{"formula": "Hf2N4Si", "sg": "Cc", "xc": "MACE-MPA-0 (machine-learned potential)", "formation enthalpy [eV/atom]": -1.37}
{"formula": "Rh6TaW", "sg": "P4/mmm", "xc": "PET-OMat-S (machine-learned potential)", "formation enthalpy [eV/atom]": -0.43}
{"formula": "AsBGaP", "sg": "R3m", "xc": "r2SCAN", "remark": "doubtful: it includes the strain energy of another functional's geometry", "formation enthalpy [eV/atom]": -0.20}
{"formula": "MgZn4S4Se", "sg": "R3m", "xc": "MACE-MPA-0 (machine-learned potential)", "formation enthalpy [eV/atom]": -0.91}
{"formula": "MgO6Zn5", "sg": "Cm", "xc": "SevenNet-l3i5 (machine-learned potential)", "formation enthalpy [eV/atom]": -1.64}
{"formula": "NiPdSn2", "sg": "P21/m", "xc": "PBE", "formation enthalpy [eV/atom]": -0.35}
{"formula": "ordered Mg0.75Zn0.25O", "sg": "P4/mmm", "xc": "r2SCAN", "remark": "doubtful: it includes the strain energy of another functional's geometry", "formation enthalpy [eV/atom]": -2.67}
{"formula": "tetragonal O3PbTi", "sg": "P4mm", "xc": "r2SCAN", "remark": "doubtful: it includes the strain energy of another functional's geometry", "formation enthalpy [eV/atom]": -2.58, "measured": "formation enthalpy -286.5 kcal/mol (distorted CaTiO3 type, 298 K)"}
{"formula": "PdPtSe2Te2", "sg": "P2/m", "xc": "LDA", "formation enthalpy [eV/atom]": -0.34}
{"formula": "Pb6Se5Sn2Te3", "sg": "Pm", "xc": "r2SCAN+rVV10", "remark": "doubtful: it includes the strain energy of another functional's geometry", "formation enthalpy [eV/atom]": -0.52}
{"formula": "CrGaO4Rb", "sg": "Imm2", "xc": "PBE+U", "formation enthalpy [eV/atom]": -2.09}
{"formula": "Ge2HfO6Zr", "sg": "R3m", "xc": "SevenNet-0 (machine-learned potential)", "formation enthalpy [eV/atom]": -2.50}
{"formula": "HgMg3S2Se2", "sg": "P3m1", "xc": "WC", "formation enthalpy [eV/atom]": -1.03}
{"formula": "HfMoNi", "sg": "Imma", "xc": "PBE", "remark": "doubtful: it includes the strain energy of another functional's geometry", "formation enthalpy [eV/atom]": -0.19}
{"formula": "Al7CoTi4", "sg": "Pmmm", "xc": "PET-OMat-S (machine-learned potential)", "remark": "not the ground state", "formation enthalpy [eV/atom]": -0.41}
{"formula": "BaCaHf2O6", "sg": "Pmm2", "xc": "r2SCAN", "remark": "doubtful: it includes the strain energy of another functional's geometry", "formation enthalpy [eV/atom]": -3.66}